DFT results

crystal & symmetry & case & theory & result \\
\hline
CuAgZn2 & P4/mmm & (102) surface, ending in Zn over CuAg & DFT (r2SCAN) & work function 4.72 eV \\
Sr$_{3}$Au$_{4}$Sb$_{2}$ & C2/m & (001) surface plane, terminated by Au over Sr and Sb & r2SCAN+rVV10 & isotropic surface stress f (tensile positive) -0.5 N/m \\
SrSn(PO$_{4}$)$_{2}$ & C2/c & H interstitial & hybrid DFT (HSE06) & (1+/1-) transition level above the valence band 4.27 eV; (1+/1-) transition level below the conduction band 1.55 eV \\
AgIn$_{5}$Se$_{8}$ & P$\bar{4}$2m & Se on the In site, site 4m at 0 0.5 0.25 & r2SCAN+rVV10 with HSE06 band edges & emission FWHM at 300 K for hole capture in charge state -1 0.30 eV \\